Computed values

Formula	Method	Remark	Result
Pt$_3$Sn(111)–CaMoO$_4$(112) interface	r²SCAN+rVV10 with HSE06 band edges	-	Schottky barrier Φ$_n$ 1.12 eV
P6/mmm TaB2(0001) on C2/c Ta2O5(100)	r²SCAN+rVV10 with HSE06 band edges	this method failed a lab check: a barrier's change between two metals on one substrate	Schottky barrier Φ$_n$ 0.73 eV; Schottky barrier Φ$_p$ 3.95 eV